First-principles data

optB86b-vdW gives D1a MoNi4 a density of states within about 0.2 eV of the Fermi level of 1.044 states/eV per atom.
DFT (r2SCAN) gives Co2ScO6 (P-31m) a density of 4.841 g/cm³, a mean distance to the nearest neighbour of 1.867 Å, a lattice constant a of 4.785 Å, a lattice constant c of 4.477 Å and a mean distance from the Sc site to its 6 nearest neighbours of 2.121 Å.
WC gives Co2HfSn (Pm-3m) (remark: doubtful: it includes the strain energy of another functional's geometry) an energy relative to the Fm-3m order of 141.8 meV/atom.
DFT (r2SCAN) predicts that Ag2F5In (Cmcm) (-0.5% biaxial strain in the (010) plane) has a mean electron effective mass of 0.51 electron masses.